GaSb (F-43m, no. 216), 1/2[1-10](111) slip, on the shuffle plane | r2SCAN (remark: not checked against measurements) | γ_usf, relaxed parallel as well as perpendicular to the slip plane: 981 mJ/m² | normalised shear displacement at the peak of the γ-line, relaxed laterally and along the normal: 0.5
H_i in low-density a-InGaZnO4 (ρ = 5.24 g/cm³), avg. over O positions bonded to 3 In | r2SCAN (remark: a learned potential made the glass; not checked against measurements) | energy relative to the average O site, charge +1: -0.24 eV
4H-SiC, Rh dopant on a C site, +1 charged defect on a quasi-cubic C site of the 4H lattice | PBEsol (partly with r2SCAN force constants) + T-matrix (remark: not checked against measurements; the defect's scattering is probably a little low; a weak resonance can come from the cell's size; from a small supercell, whose images affect the defect strongly) | frequency of resonant phonon scattering: 2.4 THz
[ReO3Cl(H2O)2] species in an aqueous medium, six-coordinate octahedral, total spin 0 | ωB97M-V/SMD//B3LYP-D4 with 12 explicit outer waters | summed IAO partial charge of the outer waters: 0.26 e
W (Im-3m), interstitial Cl at the 1/2⟨111⟩ 71° mixed dislocation, Burgers vector 1/2⟨111⟩, line along ⟨111⟩, glide plane (110), one defect per 8.2 Å of line | PBEsol | shortest bond length of Cl at the dislocation core: 2.28 Å | Löwdin atomic charge of Cl at the dislocation core: 0.37 e | distance of the lowest-energy site from the dislocation core centre: 1.6 Å | excess Voronoi volume of its most stable site in the clean dislocation core: 7.0 %
clean Si(001)-2×1, reaction BH3(g) → BH2* + H* (dissociative adsorption; BH2 goes to the Ge atom and H to the Si atom) at neighbouring atoms of two dimers in one row (bare Si and bare Ge), 2.36 nm² cell | r2SCAN+rVV10 | zero-point vibrational contribution to ΔE_ads in the pre-reaction state: 0.10 eV | ZPE contribution to the overall reaction energy, from the separated reactants to the product: 0.07 eV
gas-phase dissociative electron attachment e⁻ + ZrCpF2 → ZrCpF + F⁻ | ωB97M-V//ωB97X-D3(BJ) (remark: not checked against measurements) | 0 K thermochemical threshold energy: 3.42 eV
β-Si3N4(0001) (NH2: 6.0 nm⁻², NH: 6.0 nm⁻²), etch step (*N)2(*NH)SiF + HCl(g) + NH3(g) → (*N)2SiClF···*NH2 + NH3(g) (HCl adding across the Si-N back bond (to *NH), with NH3 as the proton's relay), 1.50 nm² surface cell | r2SCAN+rVV10 (remark: this method missed its lab check on barriers; a higher saddle may lie on the way; the saddle covers only a later part of the step) | activation barrier with respect to the path's initial configuration: 2.52 eV | TS energy relative to isolated reactants: 1.17 eV
decomposition of the HCl adsorbate to Cl and H adatoms on mixed Ni/Si-terminated NiSi(111) | optB88-vdW//rev-vdW-DF2 (remark: not checked against measurements) | reaction energy with each species adsorbed separately: -1.92 eV
oxygen vacancy in amorphous indium–gallium–zinc oxide (In:Ga:Zn atomic ratio 1:3:2), EF − E_CBM = 0, Δμ = 0 with respect to ½O2 | HSE06 (remark: a learned potential made the glass; not checked against measurements) | sample-to-sample standard deviation of the sum of the lowest formation energy and the long-range migration barrier, charge state +2: 0.18 eV
aqueous oxidation of the Si-C bond of SiF3-CH3 (a cluster model of a low-k organosilicate) by peracetic acid, 3 extra explicit H2O, [etchant] = 1 M, multistep oxidation pathway | r2SCAN-D4/SMD//B3LYP-D4 (remark: this method missed its lab check) | Gibbs free energy of association of the separated reactants into the reactant complex at 25 °C: 23.8 kJ/mol | Gibbs energy of the first transition state relative to the separated reactants (2 Si-O bonds form and H transfer, 25 °C): 75.0 kJ/mol | ΔG(separated reactants → intermediate adduct) at 25 °C: 44.9 kJ/mol | Gibbs energy of the second transition state relative to the separated reactants (C-O forms, Si-C breaks and O-O breaks, 25 °C): 76.5 kJ/mol | free energy of the product complex with respect to the isolated reactants at 25 °C: -306.9 kJ/mol
F_i in a-In-Ga-O (In:Ga = 1:5), mean over 4 sites with 2 Ga around the defect's anion, Fermi level at the conduction band minimum, against ½F2 | HSE06 (remark: a learned potential made the glass; not checked against measurements) | formation energy of the defect in the -1 charge state: -3.29 eV
Cl-covered cubic TaN(100) at a coverage of 1.3 Cl atoms/nm², starting from the clean surface, reaction Cl(g) → Cl(surface), 0.77 nm² surface cell | r2SCAN+rVV10 (remark: not checked against measurements; the starting surface has a lower form) | average reaction energy from zero to this coverage: -4.47 eV
the gas-phase reaction Si(NEtMe)4 + H2O → Si(NEtMe)3(OH) + HNEtMe | ωB97M(2)//PBE0-D3(BJ) (remark: not checked against measurements) | heat of reaction at 298 K (ΔH, negative if exothermic): -38.3 kJ/mol
porous OSG (SiCOH) with CH3/Si = 2/3 (Si27C18O45H54 cell), one He atom, at the bottleneck in one periodic cell, closest contact 2.96 Å between He of the gas and H of the glass, opening centred 2.95 Å from the nearest atom of the undisturbed structure | transition-state theory on r2SCAN+rVV10 (remark: not checked against measurements; the glass is a bond-switching model; may be far too high, as there is hardly a barrier; uncertain by an order of magnitude or more; a real film may be far more permeable) | log10 permeability coefficient (mol m⁻¹ s⁻¹ Pa⁻¹) for that cell at 25 °C, dilute gas: -11.9 | log10 permeability coefficient (mol m⁻¹ s⁻¹ Pa⁻¹) for that cell at 200 °C, dilute gas: -11.8 | log10 permeability coefficient (mol m⁻¹ s⁻¹ Pa⁻¹) for that cell at 400 °C, dilute gas: -11.8
zinc-blende InAs (F-43m), H on As's site, charge +2, H relaxed off the site, like an interstitial beside a vacancy, no free-carrier scattering, 1e20 defects/cm³ | HSE06 (partly with r2SCAN force constants) + T-matrix and Boltzmann transport (remark: the same calculation in r2SCAN missed its lab check on dopants that give free carriers; the defect's scattering is probably a little low) | mean defect scattering rate of 0.5 THz phonons: 0.64 ns⁻¹ | mean defect scattering rate of 1 THz phonons: 28 ns⁻¹ | mean defect scattering rate of 1.5 THz phonons: 85 ns⁻¹ | mean defect scattering rate of 2 THz phonons: 82 ns⁻¹
CuCl2 in its bulk form (C2/m), etch reaction CuCl2(s) + 2 H2(g) → CuH2(g) + 2 HCl(g) | RPBE//r2SCAN+rVV10 (remark: only r2SCAN+rVV10 has a lab check's verdict) | energy of the overall reaction per atom removed: 2.78 eV
dissociative electron attachment to gas-phase PCl2 yielding PCl⁻ + Cl | PBE0-D3(BJ)//ωB97X-D3(BJ) (remark: not checked against measurements) | 0 K thermochemical threshold energy: 2.29 eV
La-substituted AlN in the layered hexagonal phase, kept flat, with La at 25% cation-site occupancy, cell and ions relaxed to zero stress, single Al36La12N48 SQS cell | PBEsol (remark: not checked against measurements) | lattice constant a: 3.577 Å | c-axis lattice constant: 4.451 Å
Cu(CH3CH(CH2)NC(CH3)NCH(CH3)CH3) adsorbed on Al-terminated θ-CuAl2(001) | RPBE//rev-vdW-DF2 (remark: the same calculation in rev-vdW-DF2 missed its lab check) | E_f (vs. Cu(s), CH4(g), NH3(g), H2(g)): 8.32 eV
m-ZrO2 (011) slab in vacuum (P21/c, 6 cation layers), no adsorbates | one-shot HSE06 on r2SCAN+rVV10 orbitals and geometries (remark: not checked against measurements; the k-mesh can miss a band edge) | electron affinity E_vac − EC (bulk EC, avg. of both faces): 1.69 eV
zinc-blende GaAs (F-43m), Na on Ga's site, charge -2, no free-carrier scattering, 1e20 defects/cm³ | PBEsol (partly with r2SCAN force constants) + T-matrix and Boltzmann transport (remark: the same calculation in r2SCAN missed its lab check on dopants that give free carriers; the defect's scattering is probably a little low; rough, as an atom is too loosely held to be harmonic) | mean defect scattering rate of 0.5 THz phonons: 0.48 ns⁻¹ | mean defect scattering rate of 1 THz phonons: 74 ns⁻¹ | mean defect scattering rate of 1.5 THz phonons: 73 ns⁻¹ | mean defect scattering rate of 2 THz phonons: 85 ns⁻¹ | mean defect scattering rate of 3 THz phonons: 60 ns⁻¹ | mean defect scattering rate of 4 THz phonons: 33 ns⁻¹
clean (110) surface of molybdenum, reaction MoO2Cl2 → MoO2Cl* + Cl* at a full inhibitor layer of 1,2,4-triazole (bound by triazole → C2H3N3*; 2.6 per nm²), 1.54 nm² supercell | r2SCAN+rVV10 (remark: not checked against measurements) | ETS relative to the separated reactants: -1.47 eV | surface reaction barrier starting from the adsorbed state: 1.35 eV | ΔE, separated reactants → adsorbed products: -2.97 eV
Zn-site-doped ZnO (P63mc, [Y]/([Y]+[Zn]) = 2.78%, N_Y = 1.2×10²¹ cm⁻³), neutral dopants arranged periodically, fixed undoped r2SCAN cell, without spin-orbit interaction | HSE06 on r2SCAN geometries (remark: not checked against measurements) | EF − EC (rigid-band approximation, undoped host at the same electron concentration): 1.175 eV | Fermi-level DOS of the undoped crystal in the rigid-band approximation (RBA) at the same electron density n: 1.9e+21 per eV per cm³